DFT results

CaCdPH in #186 was studied in PET-MAD-S 1.6 (machine-learned potential), where its shear modulus (Hill average) equals 35.76 GPa, its Young's modulus (Hill average) equals 87.26 GPa, its elastic constant C11 equals 109.7 GPa, its elastic constant C12 equals 33.62 GPa, its elastic constant C13 equals 29.52 GPa and its elastic constant C33 equals 72.94 GPa.

TiTaZnC in #160 was studied in SevenNet-0 (machine-learned potential), where its shear modulus (Hill average) equals 54.79 GPa, its Young's modulus (Hill average) equals 143.9 GPa, its elastic constant C11 equals 229.9 GPa, its elastic constant C12 equals 99.07 GPa, its elastic constant C13 equals 86.88 GPa and its elastic constant C33 equals 168.5 GPa.

Within DFT (LDA), Zn2Ge2P3Sb in #5 is found to have a shear modulus (Hill average) of 47.60 GPa, a Young's modulus (Hill average) of 118.6 GPa, a highest zone-centre vibration of the computed cell of 372.2 cm⁻¹, a Poisson's ratio (Hill average) of 0.246, a longitudinal speed of sound in a polycrystal of 5.394 km/s and a transverse speed of sound in a polycrystal of 3.131 km/s.

Within SevenNet-l3i5 (machine-learned potential), MgZr3Ti2 in #123 is found to have a shear modulus (Hill average) of 18.34 GPa, a Young's modulus (Hill average) of 51.48 GPa, an elastic constant C11 of 113.8 GPa, an elastic constant C12 of 75.33 GPa, an elastic constant C13 of 80.01 GPa and an elastic constant C33 of 103.9 GPa.

Within PET-OMat-S (machine-learned potential), Ba2SrAl2As4 in C2/m is found to have a shear modulus (Hill average) of 20.04 GPa, a Young's modulus (Hill average) of 50.80 GPa, a Poisson's ratio (Hill average) of 0.268, a longitudinal speed of sound in a polycrystal of 3.717 km/s, a transverse speed of sound in a polycrystal of 2.094 km/s and an elastic Debye temperature of 226.0 K.

Ca2PdPtO6 in P312 was studied in SevenNet-0 (machine-learned potential), where its shear modulus (Hill average) equals 32.70 GPa, its Young's modulus (Hill average) equals 87.85 GPa, its highest zone-centre vibration of the computed cell equals 606.6 cm⁻¹, its energy of mixing from CaPdO3 and CaPtO3 in the P6322 structure equals -3.716 meV/atom, its Poisson's ratio (Hill average) equals 0.343 and its longitudinal speed of sound in a polycrystal equals 4.936 km/s.

Cs3HSe2O8 phase III was studied in DFT (PBEsol), where its shear modulus (Hill average) equals 7.94 GPa, its Young's modulus (Hill average) equals 20.76 GPa, its Poisson's ratio (Hill average) equals 0.308, its longitudinal speed of sound in a polycrystal equals 2.605 km/s, its transverse speed of sound in a polycrystal equals 1.373 km/s and its elastic Debye temperature equals 170.3 K.

Within rigid-ion Morse (force field), SnSiO4 in #173 (remark: doubtful) is found to have a shear modulus (Hill average) of 23.58 GPa, a Young's modulus (Hill average) of 65.47 GPa, a highest zone-centre vibration of the computed cell of 1031 cm⁻¹, a Poisson's ratio (Hill average) of 0.388, a longitudinal speed of sound in a polycrystal of 7.058 km/s and a transverse speed of sound in a polycrystal of 3.018 km/s.

TaNi in #129 was studied in MACE-MPA-0 (machine-learned potential), where its shear modulus (Hill average) equals 66.22 GPa, its Young's modulus (Hill average) equals 175.0 GPa, its elastic constant C11 equals 204.5 GPa, its elastic constant C12 equals 140.1 GPa, its elastic constant C13 equals 129.4 GPa and its elastic constant C33 equals 274.6 GPa.

AgIn2SbTe2 in I-4m2 was studied in BEEF-vdW, where its shear modulus (Hill average) equals 13.31 GPa, its Young's modulus (Hill average) equals 35.14 GPa, its Poisson's ratio (Hill average) equals 0.320, its longitudinal speed of sound in a polycrystal equals 3.053 km/s, its transverse speed of sound in a polycrystal equals 1.571 km/s and its elastic Debye temperature equals 157.7 K.

V5W4 in I4/mmm was studied in PET-MAD-S 1.6 (machine-learned potential), where its shear modulus (Hill average) equals 68.86 GPa, its Young's modulus (Hill average) equals 184.5 GPa, its elastic constant C11 equals 302.8 GPa, its elastic constant C12 equals 138.9 GPa, its elastic constant C13 equals 133.0 GPa and its elastic constant C33 equals 307.3 GPa.

Within PET-MAD-S 1.6 (machine-learned potential), Sn2GeSi4C3 in #8 is found to have a shear modulus (Hill average) of 68.71 GPa, a Young's modulus (Hill average) of 171.8 GPa, a highest zone-centre vibration of the computed cell of 765.3 cm⁻¹, a Poisson's ratio (Hill average) of 0.250, a longitudinal speed of sound in a polycrystal of 6.477 km/s and a transverse speed of sound in a polycrystal of 3.740 km/s.

Within PET-OMAD-S+D3(BJ) (machine-learned potential), SrMg5Se6 in #12 is found to have a shear modulus (Hill average) of 40.41 GPa, a Young's modulus (Hill average) of 99.83 GPa, a highest zone-centre vibration of the computed cell of 321.0 cm⁻¹, a Poisson's ratio (Hill average) of 0.235, a longitudinal speed of sound in a polycrystal of 5.079 km/s and a transverse speed of sound in a polycrystal of 2.988 km/s.

NbV5 in #164 was studied in PET-OMat-S (machine-learned potential), where its shear modulus (Hill average) equals 14.16 GPa, its Young's modulus (Hill average) equals 41.29 GPa, its elastic constant C11 equals 183.8 GPa, its elastic constant C12 equals 151.9 GPa, its elastic constant C13 equals 151.5 GPa and its elastic constant C33 equals 181.2 GPa.

Ba2CN2Br2 in #12 was studied in DFT (PBEsol), where its shear modulus (Hill average) equals 11.03 GPa, its Young's modulus (Hill average) equals 30.05 GPa, its Poisson's ratio (Hill average) equals 0.363, its longitudinal speed of sound in a polycrystal equals 3.423 km/s and its transverse speed of sound in a polycrystal equals 1.589 km/s.

Within PET-OMat-S (machine-learned potential), Sr3ZnIn in #63 is found to have a shear modulus (Hill average) of 14.01 GPa, a Young's modulus (Hill average) of 33.86 GPa, a Poisson's ratio (Hill average) of 0.208, a longitudinal speed of sound in a polycrystal of 3.083 km/s, a transverse speed of sound in a polycrystal of 1.871 km/s and an elastic Debye temperature of 185.1 K.

Cs2AgRhF6 in Fm-3m was studied in DFT (PBEsol), where its shear modulus (Hill average) equals 16.35 GPa, its Young's modulus (Hill average) equals 44.41 GPa, its elastic constant C11 equals 74.13 GPa, its elastic constant C12 equals 41.07 GPa and its elastic constant C44 equals 16.23 GPa.

WVO4 in P-421m was studied in MACE-MPA-0 (machine-learned potential) (remark: doubtful: it relaxed to a cell whose proportions differ from the given one's by over 8%), where its shear modulus (Hill average) equals 74.52 GPa, its Young's modulus (Hill average) equals 196.9 GPa, its elastic constant C11 equals 233.9 GPa, its elastic constant C12 equals 164.2 GPa, its elastic constant C13 equals 137.0 GPa and its elastic constant C33 equals 310.7 GPa.

Sc3Ag3TeSe5 in P31m was studied in PET-MAD-S 1.6+D3(BJ) (machine-learned potential), where its shear modulus (Hill average) equals 24.17 GPa, its Young's modulus (Hill average) equals 64.88 GPa, its highest zone-centre vibration of the computed cell equals 262.6 cm⁻¹, its energy of mixing from ScAgTe2 and ScAgSe2 in the P-3m1 structure equals 3.531 meV/atom, its Poisson's ratio (Hill average) equals 0.342 and its longitudinal speed of sound in a polycrystal equals 4.059 km/s.

Within vdW-DF2, MgSnGe2O6 in R3 is found to have a shear modulus (Hill average) of 34.67 GPa, a Young's modulus (Hill average) of 84.75 GPa, an elastic constant C11 of 210.3 GPa, an elastic constant C12 of 71.56 GPa, an elastic constant C13 of 8.18 GPa and an elastic constant C33 of 36.33 GPa.

Within DFT (PBEsol), NaAgGaBO4 in #82 is found to have a shear modulus (Hill average) of 47.05 GPa, a Young's modulus (Hill average) of 125.7 GPa, an elastic constant C11 of 208.4 GPa, an elastic constant C12 of 92.24 GPa, an elastic constant C13 of 108.5 GPa and an elastic constant C33 of 135.2 GPa.

Within PET-OMat-S (machine-learned potential), Pd10SeS in #2 is found to have a shear modulus (Hill average) of 34.17 GPa, a Young's modulus (Hill average) of 94.82 GPa, a highest zone-centre vibration of the computed cell of 297.2 cm⁻¹, a Poisson's ratio (Hill average) of 0.387, a longitudinal speed of sound in a polycrystal of 4.197 km/s and a transverse speed of sound in a polycrystal of 1.799 km/s.

Within PET-OMAD-S (machine-learned potential), Pt2CuAl in #47 is found to have a shear modulus (Hill average) of 77.67 GPa, a Young's modulus (Hill average) of 206.5 GPa, a Poisson's ratio (Hill average) of 0.330, a longitudinal speed of sound in a polycrystal of 4.565 km/s, a transverse speed of sound in a polycrystal of 2.302 km/s and an elastic Debye temperature of 321.8 K.

Within PET-OMat-S (machine-learned potential), ScIn3C2S2 in #166 is found to have a shear modulus (Hill average) of 59.06 GPa, a Young's modulus (Hill average) of 148.8 GPa, an elastic constant C11 of 191.5 GPa, an elastic constant C12 of 55.79 GPa, an elastic constant C13 of 59.68 GPa and an elastic constant C33 of 196.5 GPa.